Simulation summary

An ordered monolayer of the alcohol C12H26O (R-OH → RO* + H*, R = dodecyl, H* on a surface anion) on uncoated MgO(100) substrate (2-molecule cell, 3.25 molecules/nm²) was studied in optB88-vdW on rev-vdW-DF2 geometries (remark: not checked against measurements; protons moved, so the layer isn't quite the equation's product), where its monolayer formation energy per molecule from the uncoated substrate and the vapor (negative values favorable) equals -2.07 eV.
V_O defect in the interface region of a-La₂O₃ on a-HfO₂ (layer: amorphous HfO₂, distance from interface 2: 4.1 Å, bonded atoms: 3 Hf) was studied in DFT (r2SCAN) (remark: one site in one model; a nearby site is lower; a lower state of another sort isn't counted; a lower structure may be missing; the same calculation in HSE06 missed its lab check), where its disproportionation energy U_eff for 2 D^q → D^(q+1) + D^(q−1), q = +1 equals 0.32 eV.
Within transition-state theory on r2SCAN+rVV10, the reaction Al-N + NH3 → Al-NH2 + H-N of one molecule with one Al-N bond in amorphous Al₃O₃N network (at a representative 1.91 Å Al–N bond, with the attacked Al coordinated by 1 O and 3 N, and the leaving N by 4 Al at 87°, 113° and 114° to that bond) (remark: not checked against measurements; a learned potential made the glass; other bonds change too; includes the molecule's move from another atom, where it may react more easily; the attacked bond doesn't fully break; no tunnelling or back reaction) is found to have a log10 of the pre-exponential factor in s⁻¹ at 25 °C, including the zero-point contribution of 14.7, a log10 of the pre-exponential factor in s⁻¹ at 400 °C, including the zero-point contribution of 13.8 and a log10 of the pre-exponential factor in s⁻¹ at 900 °C, including the zero-point contribution of 13.6.
N_O defect near the interface between amorphous HfO₂ and the amorphous In₃GaZn₂O₈ beneath it (mixed Ga/Hf/Zn coordination (1/1/1), 0.5 Å inside a-In₃GaZn₂O₈ from interface 1) was studied in hybrid DFT (HSE06) (remark: one site in one model), where its total spin moment in charge state +3 equals 2 Bohr magnetons, its minimum bond length at the N atom (N–O bond), charge state +3 equals 1.236 Å, its net atomic charge on the N atom from IAO population analysis, charge state +3 equals -0.17 e and its largest Hirshfeld atomic magnetic moment, on N, in charge state +3 equals 1.15 Bohr magnetons.
An O atom (neighbours Zn at 1.91 Å (which has 4 O), In at 2.08 Å (5 O), Zn at 2.21 Å (4 O), In at 2.25 Å (6 O); 2.56 Å from the defect) at an O vacancy holding one H (charge -1; as H on metal; the missing O was bonded to 3 In and 1 Zn; nearest metals In at 1.6 Å, In at 2.0 Å, Zn at 2.1 Å, In at 2.7 Å and In at 3.4 Å) in amorphous In-Ga-Zn oxide (In:Ga:Zn = 5:1:3) was studied in LAK on r2SCAN geometries (remark: such values missed their lab check; a learned potential made the glass; it may ionize in a larger cell; metals trap two of the electrons, and in HSE06 such forms are almost never as stable as charge +1; the sign means little, as η is near 1), where its nuclear quadrupole coupling constant C_Q of ¹⁷O equals -4.39 MHz and its ηQ equals 0.97.
the gas-phase dissociation Sc(NMe2)2(OH)⁺ → Sc(NMe2)(OH) + NMe2⁺ (rearranged) was studied in ωB97M-V//ωB97X-D3(BJ) (remark: not checked against measurements), where its fragmentation energy at 0 K equals 2.33 eV.
the reaction Co(iPr-dad)2* → Co(CH3CH(CH3)NCHCNCH(CH3)CH3)(iPr-dad)* + H* on Co/Si-terminated CoSi(100) precovered with 14.1 Si per nm² (1.56 nm² cell, iPr-dad: 1,4-diisopropyl-1,4-diazabutadiene) was studied in rev-vdW-DF2 (remark: this method missed its lab check on clean surfaces' barriers; the surface itself rearranges), where its activation energy from the adsorbed reactant equals 1.04 eV, its apparent activation energy relative to the gas-phase reactant equals -0.75 eV and its ETS(covered) − ETS(clean), both relative to the gas phase equals 0.60 eV.
Within r2SCAN-D4/SMD//B3LYP-D4, aqueous-phase scission of the zinc–sulfur bond in Zn(OH)(H₂O)₂-SH (a molecular model for ZnS) by H₃PO₄ (3 additional explicit water molecules, 1 M etchant, pathway in which the metal first binds the incoming group) (remark: this method missed its lab check; includes the metal's uptake of water; the metal may hold too few waters) is found to have a free energy of the pre-reaction complex with respect to the isolated reactants at 25 °C of -46.3 kJ mol⁻¹, a Gibbs free energy change at 25 °C from the separated reactants to transition state 1 (Zn-O bond-forming step) of -31.5 kJ mol⁻¹, a Gibbs free energy of the intermediate (bond intact, new non-water ligand on the metal) relative to the separated reactants at 25 °C of -64.9 kJ mol⁻¹, a Gibbs free energy of TS2 (Zn–S bond cleavage) relative to the separated reactants at 25 °C of -11.4 kJ mol⁻¹ and a Gibbs free energy of the product complex relative to the separated reactants at 25 °C of -20.7 kJ mol⁻¹.
interstitial O near the interface of amorphous HfO2 on amorphous InGaZnO4 (3.8 Å into the amorphous HfO2 from interface 1, bonded to 3 Hf at charge +2, bonded to 1 Ga + 2 Hf + 1 In at charge -2) was studied in hybrid DFT (HSE06) (remark: one site in one model; one charge is only metastable; the defect moves or rebonds away from this site; this method missed its lab check), where its defect level (0/-1) above EV of a-InGaZnO₄ equals 2.95 eV, its E_CBM(a-InGaZnO₄) − ε(0/-1) equals -0.33 eV, its defect level (0/-1) above EV of a-HfO₂ equals 2.64 eV and its E_CBM(a-HfO₂) − ε(0/-1) equals 2.91 eV.
gaseous InH(OtBu) (name: (tert-butoxo)hydridoindium) was studied in binary-encounter-Bethe (BEB) theory on G0W0 levels//ωB97X-D3(BJ) (remark: this method missed its lab check), where its maximum total electron ionization cross section σ_max equals 18.7 Å².
the aqueous cleavage of the Ge-H bond of GeH2(SiH3)-H (a cluster model of SiGe) by HF2⁻ with NH4⁺ (3 further explicit waters, etchant at 1 mol/L, its parts already together, direct path with no adduct) was studied in r2SCAN-D4/SMD//B3LYP-D4 (remark: this method missed its lab check; the change with temperature is unreliable; ωB97M-V's barriers for Ge and SiGe are far above those from measured etch rates), where its log10 of the Eyring rate constant per bond (s⁻¹) at 80 °C and 1 M preassociated etchant equals -6.2.
Within RPBE on rescaled r2SCAN geometries, one O atom captured by the Al monovacancy in hexagonal Ti₂AlN in P6₃/mmc (O uptake from H₂O with H₂ evolution, at a site bordered by 3 Ti, counting the cost of creating the vacancy by moving one Al to its elemental phase) (remark: not checked against measurements) is found to have a heat of solution without zero-point correction of 1.54 eV and a ZPE-corrected solution energy (ZPE from r2SCAN) of 1.33 eV.
The reaction Zr-O + NH3 → Zr-NH2 + H-O of one molecule with one Zr-O bond in amorphous Zr2Al2O7 (at one 2.17 Å bond picked as typical, with the attacked Zr bonded to 8 O, and the leaving O to 1 Al and 2 Zr at angles of 97° and 112° to the bond, in the product) was studied in r2SCAN+rVV10 (remark: a learned potential made the glass; other bonds change too; the attacked bond doesn't fully break), where its leaving-group distance d(Zr–O_lg) at the attacked Zr equals 2.30 Å, its distance from the molecule-derived N to the attacked Zr site equals 2.24 Å, its distance d(N–H) between the molecule's N and the H being transferred equals 3.27 Å and its r(leaving O···transferred H) equals 0.99 Å.
A Zn atom (bonded to 4 O at 1.93 to 2.06 Å) in amorphous Ga-Zn-O with Ga:Zn = 5:1 (quenched, defect-free, sample ID 5) was studied in HSE06 on r2SCAN geometries (remark: such values missed their lab check; a learned potential made the glass), where its ⁶⁷Zn quadrupole coupling C_Q (eQV_zz/h) equals 25.5 MHz.
Within ωB97X-D3(BJ), the product complex of the gas-phase ligand exchange SiHI2CH3 + Al(CH3)3 → SiI2(CH3)2 + AlH(CH3)2 (singlet) is found to have a length of the Si–H bond that is cleaved in the reaction of 3.30 Å, a MBO of the Si–H bond that breaks in the reaction of 0.03, a length of the Al–C bond that is cleaved in the reaction of 3.90 Å, a MBO of the Al–C bond that breaks in the reaction of 0.00, a d(Si–C) for the bond formed by the reaction of 1.85 Å and a Mayer bond order of the Si–C bond formed in the reaction of 1.20.
Within ωB97X-D3(BJ), the gas-phase abstraction reaction of Br atoms with B(CH₃)₃ to give B(CH₂)(CH₃)₂ and HBr is found to have a doublet TS entropy relative to isolated reactants (T = 298 K, p = 1 bar) of -108.8 J/(mol K) and a zero-point energy of the doublet transition state relative to the separated reactants of -15.4 kJ mol⁻¹.
Within LAK on r2SCAN geometries, a Zn atom (bonded to 4 O; 2.39 Å from the defect) at interstitial H (charge +1; as a hydroxyl; nearest metals Zn at 2.4 Å, Zn at 2.5 Å, Zn at 2.5 Å, Zn at 2.6 Å and In at 2.7 Å) in amorphous In-Zn oxide (In:Zn = 1:5) (remark: such values missed their lab check; a learned potential made the glass; the sign means little, as η is near 1) is found to have a ⁶⁷Zn quadrupole coupling C_Q (eQV_zz/h) of 19.0 MHz.
A Zn atom (bonded to 4 O; 3.67 Å from the defect) at an O vacancy holding one H (charge +1; as H on metal; the missing O was bonded to 4 Zn; nearest metals Zn at 1.9 Å, Zn at 2.0 Å, Zn at 2.1 Å, Zn at 2.7 Å and Zn at 3.4 Å) in amorphous In-Zn-O with In:Zn = 1:3 was studied in LAK on r2SCAN geometries (remark: such values missed their lab check; a learned potential made the glass), where its ⁶⁷Zn quadrupole coupling C_Q (eQV_zz/h) equals -13.5 MHz.
Within DFT-PBEsol, Si diffusion along the coherent interface of Rh(111) with Ru(0001) (coincidence lattice with 1:1 surface cells, θ = 0°, ε(Ru) = -0.6%, -0.6%) (remark: the same calculation in r2SCAN missed its lab check; an idealized interface) is found to have a substitutional Si energy relative to the most stable Si site there of 0.00 eV and a relative energy of the substitutional Si–vacancy pair on Rh sites, referenced to the most stable Si state there of 1.85 eV.
Cd on Ti's site in tetragonal SrTiO3 in I4/mcm (charge -1, spin 1/2, about C1 symmetry, nucleus: Sr with 11 O at 2.45 to 2.96 Å, 2.81 Å from the atom with the most spin) was studied in hybrid DFT (HSE06) (remark: this charge is never the stable one; some of the distortion may be the host's own; the isotropic part lacks core polarization), where its ⁸⁷Sr A-tensor principal component with the smallest absolute value equals 3.46 MHz, its intermediate-magnitude principal value of the ⁸⁷Sr hyperfine tensor equals 3.81 MHz and its ⁸⁷Sr hyperfine principal component Azz (largest in magnitude) equals 4.11 MHz.
The reaction NH3 → NH2* + H* (dissociative adsorption) on Cu(100) clean surface (A = 1.01 nm² per surface cell) was studied in transition-state theory on rev-vdW-DF2//r2SCAN+rVV10 (remark: r2SCAN+rVV10 missed its lab check on barriers), where its lg(k/s⁻¹), adsorbed state → TS, at 300 °C equals 1.2 and its lg(k/s⁻¹), adsorbed state → TS, at 400 °C equals 2.8.
Within HSE06-D3(BJ)//r2SCAN+rVV10, the reaction O-GaMe2* + MeNH2 → O-GaMe(NHMe)* + CH4 (co-reactant's ligand exchange; following O-H* + GaMe3 → O-GaMe2* + CH4; the grafted Ga is bonded to one O and one OH of the surface) on α-cristobalite SiO₂(101) with a single-silanol density of 4.9 nm⁻² (in-plane supercell area of 1.63 nm²) (remark: r2SCAN+rVV10 missed its lab check on barriers) is found to have a transition-state energy above the adsorbed reactants of 1.35 eV, a transition-state energy relative to the separated reactants of 0.13 eV and a reverse barrier height measured from the adsorbed product state of 0.63 eV.
The reaction Si-O + NH3 → Si-NH2 + H-O of one molecule with one Si-O bond in amorphous TiSi2O6 (at one 1.6 Å bond picked as typical, with the attacked Si bonded to 4 O, and the leaving O to 1 Si and 2 Ti at angles of 100° and 151° to the bond) was studied in r2SCAN on r2SCAN+rVV10 geometries (remark: barely checked against measurements; a learned potential made the glass; other bonds change too; probably about 0.2 eV too low, to judge by coupled cluster on molecules; the search is unsure in glasses with a metal; the attacked bond doesn't fully break; includes a lasting rearrangement of the glass), where its E(TS) − E(free molecule) − E(empty glass) equals 2.05 eV.
An In atom (bonded to 6 O; 2.50 Å from the defect) at an O vacancy holding two H (charge +2; as one H on metal and a hydroxyl; the missing O was bonded to 4 In; nearest metals In at 2.1 Å, In at 2.2 Å, In at 2.5 Å, In at 2.6 Å and Ga at 3.6 Å) in amorphous In-Ga-O with In:Ga = 2:1 was studied in DFT (r2SCAN) (remark: such values missed their lab check, which had only other elements; a learned potential made the glass), where its ¹¹⁵In C_Q equals -270 MHz and its ηQ equals 0.55.
the gas-phase ion-pair formation e⁻ + ZnEt2(OH2) → ZnEt(OH2)⁺ + C2H5⁻ + e⁻ was studied in CCSD(T)//ωB97X-D3(BJ) (remark: not checked against measurements), where its Eth (thermochemical, 0 K) equals 8.65 eV.
Within r2SCAN+rVV10, (1,5-cyclooctadiene)(ethylcyclopentadienyl)iridium adsorbed on bare Ir(111) (adsorbed as the whole molecule, 0.63 per square nanometre) (remark: partly dissociated, with a bond stretched by over 18%) is found to have a slab deformation energy of 0.36 eV, a deformation energy of the adsorbate of 5.05 eV, an adsorbate-surface interaction energy E_int at the adsorbed geometry of -7.18 eV and a dispersion component of the adsorption energy from the nonlocal correlation functional of -1.33 eV.
Within r2SCAN+rVV10, a Cl atom (bonded to Si) of intact adsorbed SiCl2 on pristine NiSi(010) in the Pnma setting with b as the smallest lattice parameter (θ = 0.89 nm⁻²) (remark: the thin slab distorts; the surface is metastable, as it has a lower form; at best metastable, as a reacted form is lower) is found to have a r(Cl-Si) of 2.06 Å and a height relative to the topmost heavy atom of the surface before adsorption of 3.4 Å.
An O atom (of a hydroxyl; neighbours In at 2.12 Å (which has 6 O), In at 2.24 Å (4 O), In at 2.50 Å (6 O); H at 1.003 Å; 1.0 Å from the defect) at interstitial H (charge -1; as a hydroxyl; nearest metals Zn at 2.4 Å, In at 2.6 Å, In at 2.9 Å, In at 3.0 Å and In at 3.0 Å) in amorphous In-Zn-O with In:Zn = 5:1 was studied in r2SCAN ΔSCF (remark: a learned potential made the glass; the structure isn't a minimum in HSE06; it may ionize in a larger cell; metals trap two of the electrons, and in HSE06 such forms are almost never as stable as charge +1; includes a lasting rearrangement of the glass; without the cell's charged background, about 0.2 eV higher per unit of positive charge), where its XPS chemical shift ΔEb of the O 1s level relative to its mean in the defect-free film equals 0.92 eV.
Sc in place of one Pd atom in the top plane of the Pd(100) surface was studied in r2SCAN+rVV10 on rescaled rev-vdW-DF2 geometries (remark: the same calculation in rev-vdW-DF2 missed its lab check on pure metals), where its substitution energy of Sc for Pd relative to bulk Sc and bulk Pd equals -3.56 eV and its energy of the impurity at this site relative to the same kind of site 3.9 Å deep (negative means more stable here) equals 0.32 eV.
Within r2SCAN molecular dynamics, one impact of a neutral 25 eV Kr atom on surface-fluorinated monoclinic HfO₂(1̄11) (F areal density 18.3 nm⁻²) (normal incidence, aimed 0.1 Å from the highest Hf atom, on a line passing 0.54 Å from an F 1.8 Å above the top and 0.10 Å from an Hf at the top, slab at 0 K) (remark: not checked against measurements; one trajectory, not a mean) is found to have a reflected Kr kinetic energy of 2.23 eV, a kinetic energy of reflected krypton normalised to its impact energy (E/E0) of 8.9 %, a θf (scattered Kr, from normal) of 21 deg and an angle between the incoming and outgoing velocity vectors of the reflected krypton of 159 deg.
a single H atom adsorbed on clean AlN(101̄0) was studied in transition-state theory on PBEsol with r2SCAN+rVV10's prefactor (remark: the same calculation in r2SCAN+rVV10 missed its lab check on barriers), where its hopping rate per path in the easiest direction at 25 °C equals 1.1e-10 s⁻¹, its hopping rate per path in the easiest direction at 100 °C equals 5.3e-06 s⁻¹, its hopping rate per path in the easiest direction at 250 °C equals 1.2 s⁻¹ and its hopping rate per path in the easiest direction at 400 °C equals 1200 s⁻¹.
a •N≡Ga3 dangling bond with an added F, near the interface of Al₂SiO₅ on GaN(0001) (Al₂SiO₅/GaN interface 2, nitrogen-polar (0001̄) orientation of the GaN, 1.2 Å into the GaN) was studied in TASK (remark: one site in one model; a lower structure may be missing; the passivant doesn't stay bonded at the defect; the defect moves or rebonds away from this site; its depth differs with its charge; the same calculation in HSE06 missed its lab check), where its Fermi level position above the GaN VBM where the stable charge state changes between -1 and -2 equals 1.26 eV.